Zn2Ba2GeSi (P4mm) by DFT (r2SCAN) → bulk modulus B 34 GPa
ScRhCuZn (I-4m2) by DFT (r2SCAN) → bulk modulus B 139 GPa
NaBaEuSi3O9 (P212121) by DFT (r2SCAN) → bulk modulus B 77 GPa
LiB6O9F (Pna21) by DFT (r2SCAN) → bulk modulus B 33 GPa